Computed values

Within r²SCAN+rVV10, Mo(110)/cubic ZnS(110) (remark: this method failed a lab check: work of separation) is found to have a separation work of 2.19 J/m². YRh2(100)/LaSe(100) was studied in r²SCAN+rVV10, where its separation work equals 2.13 J/m², its shortest film–substrate distance equals 2.42 Å and its contact potential equals 2.04 eV. the Cd0.4375Mg0.5625S0.4375Se0.5625/Hg0.625Mg0.375S0.9375Te0.0625 interface (substrate: InP(001)) was studied in HSE06+SOC, where its conduction band offset of the second layer with respect to the first layer equals -0.977 eV, its valence band offset of the first layer with respect to the second layer equals -0.362 eV, its computed band gap Eg of the first layer equals 2.73 eV and its computed band gap Eg of the second layer equals 1.40 eV. Within HSE06 with r²SCAN's spin-orbit shift, the MoSTe/PdS2 vdW heterojunction is found to have a computed band gap Eg of the bottom layer of 2.21 eV and a computed band gap Eg of the top layer of 1.49 eV. Within r²SCAN+rVV10, NaBr(110)/Sc2O3(110) is found to have a separation work of 0.588 J/m², a shortest film–substrate distance of 2.27 Å and an interface dipole (ID) of 0.895 eV. Within r²SCAN+rVV10 with HSE06 band edges, the ZnF2(101)/TiO2(101) [P42/mnm] interface, lattice match 2 is found to have a valence band offset of the film with respect to the substrate of -1.54 eV and a conduction band offset of the film with respect to the substrate of 1.23 eV. Within r²SCAN+rVV10, Ni5Ge3(100)/Y2SiO5(10-1) is found to have a shortest film–substrate distance of 1.89 Å and an interface dipole (ID) of 0.560 eV. the AgAlS2(101)/tetragonal BaTiO3(100) interface was studied in r²SCAN+rVV10 with HSE06 band edges, where its valence band offset of the film with respect to the substrate equals 2.23 eV and its conduction band offset of the film with respect to the substrate equals 2.14 eV. Within r²SCAN+rVV10 with HSE06 band edges, a film of PtCoO2(01-12) on Ge(110) (remark: this method failed a lab check: a barrier's change between two metals on one substrate) is found to have an n-type Schottky barrier height of 0.600 eV and a p-type Schottky barrier height of 0.0709 eV. Within r²SCAN+rVV10, the Li(110)/W2C(101) interface is found to have an ideal work of separation (W_sep) of 2.57 J/m², a work of adhesion (limited to the metal's work of cohesion) of 1.10 J/m², a wetting angle θ of 0 deg and a vertical distance across the interface of 1.65 Å. the β-(InxGa1−x)2O3 (x = 0.125)/β-Al0.25In0.25Ga1.5O3 interface (substrate: β-In0.25Ga1.75O3(001)) was studied in a dielectric-dependent hybrid+SOC, where its conduction band offset of the second layer with respect to the first layer equals 0.151 eV, its computed band gap Eg of the first layer equals 4.74 eV and its computed band gap Eg of the second layer equals 4.85 eV. Within r²SCAN+rVV10, Pt(110)/AlB2-type YSi2(11-20) is found to have a separation work of 4.38 J/m², a shortest film–substrate distance of 2.28 Å and a contact potential of 1.63 eV. Within r²SCAN+rVV10 with HSE06 band edges, the ScAlN2(010) [wurtzite (10-10)]/CdF2(111) interface is found to have a valence band offset of the film with respect to the substrate of 3.43 eV and a conduction band offset of the film with respect to the substrate of 2.41 eV. Within r²SCAN+rVV10, bilayer CoCl2 (remark: this method failed a lab check: normal stiffness) is found to have an out-of-plane interlayer force constant per unit area of 49.7 GPa/nm. Within r²SCAN+rVV10, Pt2Ge3(100)/Cu(110), lattice match 2 is found to have a separation work of 2.88 J/m², a shortest film–substrate distance of 2.33 Å and a contact potential of 0.102 eV. Within r²SCAN+rVV10 with HSE06 band edges, the Ag(111)/YAlO3(001) interface is found to have an n-type Schottky barrier height of 3.51 eV. Within r²SCAN+rVV10, Fm-3m LaTe(100) on Pm-3m HfRu(110), fit 3 is found to have a separation work of 2.22 J/m², a shortest film–substrate distance of 2.72 Å and a contact potential of -1.61 eV. F-43m ScPdSb(110) on I41/amd LuVO4(100) was studied in r²SCAN+rVV10 with HSE06 band edges, where its valence band offset of the film with respect to the substrate equals 4.00 eV and its conduction band offset of the film with respect to the substrate equals -0.0176 eV. Within r²SCAN+rVV10, ScAl3(100)/LaNbO4(010) (remark: this method failed a lab check: work of separation) is found to have a separation work of 1.16 J/m². Within r²SCAN+rVV10 with HSE06 band edges, a film of Al(110) on IrP3(110), lattice match 2 (remark: this method failed a lab check: a barrier's change between two metals on one substrate) is found to have an n-type Schottky barrier height of 0.864 eV and a p-type Schottky barrier height of -0.168 eV. ZrAl3(001)/YB4(110) was studied in r²SCAN+rVV10, where its separation work equals 2.92 J/m², its shortest film–substrate distance equals 2.12 Å and its contact potential equals -0.610 eV. Fm-3m ScAs(100) on F-43m InP(110), fit 2 was studied in r²SCAN+rVV10 (remark: this method failed a lab check: work of separation), where its separation work equals 0.606 J/m². Within r²SCAN+rVV10 with HSE06 band edges, the PdSe2(001)/Pr2O2Se(01-11) interface (remark: 4f levels left out) is found to have a valence band offset of the film with respect to the substrate of 0.520 eV. the PdS2/MoSSe vdW heterojunction was studied in r²SCAN+rVV10 with HSE06 band edges, where its conduction band offset of the top layer with respect to the bottom layer equals -0.338 eV. BaAl2O4(0001)/KCl(100) was studied in r²SCAN+rVV10, where its separation work equals 0.824 J/m², its shortest film–substrate distance equals 2.36 Å and its interface dipole (ID) equals 0.861 eV. the TiAl(101)/Mg-terminated KMgF3(001) interface was studied in r²SCAN+rVV10 with HSE06 band edges, where its n-type Schottky barrier height equals 3.52 eV. Within r²SCAN+rVV10, Ru(0001)/FeBO3(0001) (remark: this method failed a lab check: work of separation) is found to have a separation work of 1.69 J/m². Within r²SCAN+rVV10 with HSE06 band edges, the CuRhO2(01-12)/ZnIn2Te4(100) interface, lattice match 2 is found to have a valence band offset of the film with respect to the substrate of -0.548 eV and a conduction band offset of the film with respect to the substrate of 0.297 eV. cubic ZnS(110)/BaSb2O6(10-11) was studied in r²SCAN+rVV10, where its separation work equals 0.734 J/m², its shortest film–substrate distance equals 1.99 Å and its interface dipole (ID) equals 0.809 eV. Within HSE06+SOC, the AlAs1−xSbx (x = 0.9375)/InxAl1−xAs (x = 0.75) interface (substrate: AlSb(001)) is found to have a conduction band offset of the second layer with respect to the first layer of -1.10 eV, a valence band offset of the first layer with respect to the second layer of 0.152 eV, a computed band gap Eg of the first layer of 1.47 eV and a computed band gap Eg of the second layer of 0.524 eV. Within r²SCAN+rVV10 with HSE06 band edges, Pbcn AlTaO4(010) on Fd-3m Si(111) is found to have a valence band offset of the film with respect to the substrate of -3.67 eV and a conduction band offset of the film with respect to the substrate of 0.193 eV. I4/mmm Tb2O2Te(101) on P63/mmc WSe2(0001), fit 2 was studied in r²SCAN+rVV10, where its separation work equals 0.496 J/m², its shortest film–substrate distance equals 3.10 Å and its interface dipole (ID) equals -0.750 eV.